Simulation summary

ZnCN₂ (space group P6₃/mmc, no. 194)
functional: PBEsol
electron band mass: 0.46 m0

CdAl₂O₄ (space group Imma, no. 74)
functional: r²SCAN+rVV10
electron band mass: 0.31 m0

monoclinic SrAl₂O₄, biaxial ε∥ = -1.5%, (100) plane
functional: r2SCAN
electron band mass: 0.43 m0

WSSe (space group P6̄m2, no. 187), biaxial ε∥ = +0.5%, (0001) plane
functional: GFN1-xTB (tight binding)
remark: doubtful: it relaxed to a cell whose proportions differ from the given one's by over 8%
electron band mass: 0.57 m0